Calculated properties

Formula  Symmetry  Theory  Bulk modulus [GPa]
ZrPt2Cu  I4/mmm, No. 139  SevenNet-0 (machine-learned potential)  202
SrMgPt2Sn  I-4m2, No. 119  PET-MAD-S 1.6 (machine-learned potential)  83
chalcopyrite AgAlS2  I-42d  r2SCAN meta-GGA  71
LuAlWO6  P312, No. 149  PET-OMAD-S+D3(BJ) (machine-learned potential)  129
ordered LiSn0.5Ge0.5Br3  R3, No. 146  r2SCAN meta-GGA  11
Ru2IrNi2Al5  P4mm, No. 99  DFT (PBEsol)  203
Ra2ZnTeO6  Fm-3m  DFT (PBEsol)  124
YPd4Ag  F-43m  HSE06 hybrid DFT  129
TaCu2  I4/mmm, No. 139  EAM (force field)  118
ordered Ag3AuTe0.5Se1.5  R3, No. 146  DFT (PBEsol)  66
Bi2Sb4O8S  P-1, No. 2  SevenNet-0 (machine-learned potential)  17
ScCo3B  Pm-3m  DFT (PBEsol)  204
LaYPdZn  F-43m  HSE06 hybrid DFT  67
HfVSn  I4/mmm, No. 139  DFT (PBEsol)  138
ordered In0.75Al0.25P0.625As0.375  Cm, No. 8  PET-OMat-S (machine-learned potential)  59
SrPt2Hg3  P6/mmm  r2SCAN meta-GGA  88
SrAg2GeS3Se  P1  DFT (PBEsol)  48
Ti3VSi2  Cmmm, No. 65  DFT (PBEsol)  154
Ta2GeC  R3m, No. 160  PET-OMat-S (machine-learned potential)  212
NbMoGe2  P3m1, No. 156  DFT (PBEsol)  179
Sr2MnZnO2S2  Cm, No. 8  DFT (PBEsol)  68
Mn2InB2  Cmmm, No. 65  HSE06 hybrid DFT  213
Sb4Se3  R-3m, No. 166  optPBE-vdW  32
Sr2In2O2Te3  C2/m, No. 12  HSE06 hybrid DFT  37